Calculated properties

| Crystal | Space group | Theory | Result | experimental value |
|---|---|---|---|---|
| Sn2NiBa | Cmcm | r2SCAN meta-GGA | ρ 6.86 g/cm^3; energy relative to competing phases 31 meV atom⁻¹; cohesion energy 3.82 eV/atom; D(E_F) 0.58 per eV per atom | - |
| OsSbSe | P21/c | r2SCAN meta-GGA | effective mass of electrons 1.78 m₀ | - |
| Cd2SrAs2 | P-3m1 | r2SCAN+rVV10 | m_h* along the heaviest direction 0.64 m₀; VB1–VB2 splitting at the VBM 0.00 eV; smallest splitting between the lowest and next conduction bands near the conduction band minimum 0.20 eV; minimum energy spacing between the highest and second-highest valence bands near the band edge 0.00 eV; averaged effective mass of the heavier carrier type (electron or hole) 0.36 m₀ | - |
| CdAs2 | I4122 | r2SCAN+rVV10, averaged at 300 K | average hole effective mass 0.44 m₀ | hole mass 0.346 m_e (tetragonal, single crystal, transverse, cyclotron resonance) |
| Ti2Mo2Hg | I4/mmm | DFT-LDA | formation enthalpy -0.16 eV/atom | - |
| In8Ca | I4/mmm | r2SCAN meta-GGA | magnetization M 0.00 μB/atom | - |
| Pb3Cs5F11 | Ima2 | r2SCAN meta-GGA | maximum longitudinal piezoelectric stress coefficient 0.48 C m⁻²; maximum electromechanical coupling coefficient k_t² 5.3 %; max. clamped-film piezoelectric constant e31,f 0.56 C m⁻² | - |
| BiAuNa | F-43m | r2SCAN meta-GGA | ρ 9.21 g/cm^3; energy relative to competing phases 24 meV atom⁻¹; cohesion energy 2.57 eV/atom; D(E_F) 0.45 per eV per atom | - |